According to PW91, Nb₂WMo₂ (C2/m, #12) (+1.2% strain applied along the [010] axis) has a density of states within about 0.2 eV of the Fermi level of 0.537 states/eV per atom.
According to r2SCAN, Tl₂SrPbI₆ (C2/m, #12) has a shortest distance from I to its first shell of neighbours of 3.221 Å and a longest distance from I to its first shell of neighbours of 3.681 Å.
At the MACE-MPA-0+D3(BJ) (machine-learned potential) level, TaSbO₅ (Pmmm, #47) shows a bulk modulus of 184 GPa.
At the PBEsol level, PdSi (Pmmn) shows a transverse speed of sound in a polycrystal of 2.587 km/s and an elastic Debye temperature of 360.1 K.